Calculated properties

DFT (LDA) predicts that AuInSe2 (Fmm2, no. 42) has a calculated band-gap energy of 1.47 eV.
r²SCAN+D4+SOC gives the (10-10) CsIBr2 surface (R-3m, no. 166) (14.8 Å thick film) a calculated band-gap energy of 2.01 eV.
DFT-PBEsol predicts that CrRh2 (I41/amd, no. 141) has a vt (polycrystal) of 3.808 km/s and a ΘD (elastic) of 535.2 K.
r²SCAN+rVV10 predicts that the (11-20) NiBiTe surface (P3m1, no. 156) (16.0 Å thick film) has a work function Φ of 4.68 eV.
DFT-PBEsol gives a germanium atom occupying an arsenic lattice site (Ge_As) in Rb2SnAs2 (Ibam, no. 72) (on 1 of 12 sublattice sites) a substitution energy E_sub of 1.20 eV.
hybrid DFT (HSE06) gives the (311) L12 Pd3Sn surface (4.8 Å thick film) (remark: doubtful: it includes the strain energy of another functional's geometry) a γ_surf of 1.40 J/m^2.
DFT (r2SCAN) predicts that Ba5La3S8 (R-3m) has a density of states within about 0.4 eV of the Fermi energy of 0.346 states/eV per atom.
r²SCAN+SOC predicts that a cadmium atom occupying an indium lattice site (Cd_In) (next to 8 Ag and 4 In) in Ag5In3 (Cmmm, no. 65) (on 1 of 12 sublattice sites) has a density of states within about 0.4 eV of the Fermi energy of 0.291 states/eV per atom.